## Ni at the Σ27(115)[1-10] STGB in fcc Cu, solute on the Cu site 1.4 Å away from the interface plane, boundary area of 1.00 nm² per solute atom
DFT-r2SCAN results
remark: this method missed its lab check
segregation energy from a substitutional site in bulk Cu (negative if bound): 0.02 eV